compound & system & method & remark & share of the assigned vibration in the band [%] \\
\hline
β-Si3N4(0001) covered with NH2 (6.0 nm⁻²) and NH (6.0 nm⁻²) & band of the rock of CH3 bonded to C (mixed with the rock of CH3 bonded to N; the higher in wavenumber of 2 such; 2 modes per cell) at the reacting site before the step N-Hf(NH2)(NEtMe)2* + NH3 → N-Hf(NH2)2(NEtMe)* + HNEtMe (earlier: Hf(NEtMe)4 binds at N-H and loses NEtMe as HNEtMe, then NH3 replaces the grafted group's NEtMe with NH2, releasing HNEtMe), cell area 1.5 nm² & r²SCAN+rVV10 & - & 40 \\
fluorinated monoclinic ZrO2(-111), with 18.0 F per nm² & band of the Zr-F stretch of F bonded to two Zr (mixed with the antisymmetric Zr-F stretch of F bonded to three Zr; the higher in wavenumber of 2 such; 8 modes per cell), cell area 1.3 nm² & r²SCAN+rVV10 & less sure, as it couples to atoms that were held & 73 \\
α-cristobalite SiO2(101) surface with 4.9 single silanol groups per nm² & band of the symmetric Mo-Cl stretch of Cl bonded to Mo (mixed with the skeletal bend at Mo bonded to two Cl and three O; torsion of OH bonded to Si; one mode per cell) at the reacting site after the step O-MoOCl3* + H2O → O-MoOCl2(OH)* + HCl (earlier: MoOCl4 binds at O-H and loses Cl as HCl), cell area 1.6 nm² & r²SCAN+rVV10 & the product may have lower forms; less sure, as it couples to atoms that were held & 53 \\
hydroxylated (-111)-oriented monoclinic HfO2 surface with 2.3 × 10¹⁴ terminal and 2.3 × 10¹⁴ bridging OH per cm² & band of the bend of OH bonded to two Hf (mixed with the motion of the slab's own bonds; the 5th highest in wavenumber of 5 such; one mode per cell) at the reacting site before the step O-H* + RuCp2 → O-Ru(C5H5)* + CpH, cell area 1.3 nm² & r²SCAN+rVV10 & - & 62 \\
uncovered (0001) face of ruthenium & band of the skeletal bend at CH bonded to two C, Pt and Ru (the lower in wavenumber of 2 such; one mode per cell) at the reacting site after the step Pt(MeCp)Me3 → C9H15Pt* + H* (Pt(MeCp)Me3 dissociates at a C-H bond of the ring's methyl), cell area 1.0 nm² & r²SCAN+rVV10 & the product may have lower forms & 60 \\
uncovered (110) face of molybdenum & band of the bend of CH bonded to two C and two Mo (mixed with the C-C stretch of CH bonded to two C and two Mo; C-C stretch of CH bonded to two C and Mo; the 5th highest in wavenumber of 7 such; one mode per cell) at the reacting site before the step C5H5* → C5H4* + H* (earlier: Cp is adsorbed alone), cell area 1.1 nm² & r²SCAN+rVV10 & - & 34 \\
zincblende ZnS(110) surface with one H2S adsorbed per surface Zn atom and 1/3 of the molecules dissociated to SH + H & band of the rock of SH2 bonded to Zn (mixed with the wag of SH2 bonded to Zn; 3 modes per cell) at the reacting site before the step S-H* + MoO2Cl2 → S-MoO2Cl* + HCl, cell area 1.2 nm² & r²SCAN+rVV10 & - & 72 \\
amorphous InGaZnO4 with 6.9 OH per nm² & band of the twist of CH2 bonded to C and N (mixed with the wag of CH2 bonded to C and N; the higher in wavenumber of 2 such; one mode per cell) at the reacting site before the step O-SiH2(NEt2)* + H2O → O-SiH2(OH)* + HNEt2 (earlier: SiH2(NEt2)2 binds at O-H and loses NEt2 as HNEt2), 1.2 nm² cell & r²SCAN+rVV10 & one small patch, and a learned potential made the glass & 54 \\